formula & space group & system & theory & Ti–As nearest-neighbour bond length for charge +1 [Å] & magnitude of the Ti displacement from its lattice site for defect charge +1 [Å] & Ti–As nearest-neighbour bond length for charge 0 [Å] & magnitude of the Ti displacement from its lattice site for defect charge 0 [Å] & Ti–As nearest-neighbour bond length for charge -1 [Å] & magnitude of the Ti displacement from its lattice site for defect charge -1 [Å] \\
\hline
Al8SbAs7 & F-43m & Ti on Al's site, an ordered alloy, on the 16e site with 4 As neighbours at a mean 2.48 Å & HSE06 & 2.49 & 0.04 & 2.54 & 0.03 & 2.58 & 0.01 \\